First-principles data

Q: What does r2SCAN+rVV10 give for Bi2GeS4 (R-3m)?
A: The incompressibility is 40 GPa.

Q: What does DFT-r2SCAN give for VRu2 (Pnma)?
A: The incompressibility is 285 GPa.

Task: estimate the r2SCAN+U+rVV10 result for PdV$_2$F$_{12}$ (P$\bar{1}$, triclinic).
Answer: incompressibility 25 GPa

Task: estimate the DFT-r2SCAN result for Ni$_3$Ga$_2$Al (P$\bar{6}$m2, hexagonal).
Answer: incompressibility 146 GPa